the reaction Ni(EtCp)2* → Ni(EtCp)* + (EtCp)* on Ni/Si-terminated NiSi(111) precovered with 1.3 (EtCp) per nm² (1.54 nm² cell) was studied in rev-vdW-DF2 (remark: DFT didn't follow the whole path), where its length of the breaking Ni-C bond in the transition state equals 2.24 Å, its imaginary frequency of the transition state (magnitude, rigid slab) equals 59 cm⁻¹, its q_Bader(ads) at the TS equals -1.55 e and its change in forward activation energy on including zero-point energy equals -0.08 eV.
the reaction Ni(CH2CHCH2)(Cp)* → Ni(CH2CHCH2)* + (Cp)* on Ni-terminated δ-Ni2Si(100) (axes b < a < c) precovered with 7.6 H per nm² (1.05 nm² cell) was studied in rev-vdW-DF2 (remark: the layer rearranges into a higher form than its reference, and a lower one may exist), where its length of the breaking Ni-C bond in the transition state equals 2.35 Å, its imaginary frequency of the transition state (magnitude, rigid slab) equals 26 cm⁻¹, its q_Bader(ads) at the TS equals -0.49 e and its change in forward activation energy on including zero-point energy equals -0.03 eV.